First-principles data

formula & system & theory & remark & saddle-point energy relative to the isolated reactants [eV] & activation barrier from the adsorbed state [eV] \\
\hline
amorphous SiO2 with 4.1×10¹⁴ OH/cm² & reaction [C6H4N3]* + Ru(tmm)(CO)3 → [C6H4N3]Ru(tmm)(CO)2* + CO (Ru(tmm)(CO)3 = tricarbonyl(trimethylenemethane)ruthenium) at a full inhibitor layer of benzotriazole (bound by benzotriazole + OH* → C6H4N3* + H2O; 2.1 per nm²), less one molecule per cell,, 1.45 nm² cell & r2SCAN+rVV10 & not checked against measurements; a lower path may exist; an unconfirmed saddle; one patch of a glass that a learned potential made; the reference layer relaxed to a lower form; the slab has a lower form & 1.41 & 2.15 \\